Calculated properties

According to DFT (r2SCAN), Be on W's site in amorphous W50Si20N30 (mean over sites) (remark: not checked against measurements; a learned potential made the glass; some hops differ from the host atom's; only 1 site gave a value; sites were chosen for an easy hop of the host's atom) has an impurity–vacancy binding energy with a neighboring V_W (positive values mean attraction) of 0.12 eV and an activation energy offset from tungsten self-diffusion by vacancy hopping (migration energy difference minus vacancy binding energy) of -1.63 eV. At the RPBE on r²SCAN geometries level, Sb at an W site in a-W₂N (sample mean, one value per site) (remark: not checked against measurements; a learned potential made the glass; only 2 sites gave a value; sites were chosen for an easy hop of the host's atom) shows an impurity–vacancy binding energy with a neighboring V_W (positive values mean attraction) of 0.55 eV. At the DFT (r2SCAN) level, Ag at an W site in a-W₃₉Si₂₃N₃₈ (sample mean, one value per site) (remark: not checked against measurements; a learned potential made the glass; only 1 site gave a value; sites were chosen for an easy hop of the host's atom) shows an impurity–vacancy binding energy with a neighboring V_W (positive values mean attraction) of 1.33 eV and an activation energy offset from tungsten self-diffusion by vacancy hopping (migration energy difference minus vacancy binding energy) of -1.85 eV.